formula	system	functional	remark	initial-state term of ΔE$_B$(As 3d) (defective minus perfect crystal) [eV]
cubic BAs	interstitial H neighboring an As-on-B antisite, charge -1, atom: As with 3 B at 2.03 to 2.05 Å and 1 As at 2.59 Å, bonded to the defect's own As	r2SCAN ΔSCF	such values missed their lab check; one k-point can split like atoms by about 0.3 eV	-0.92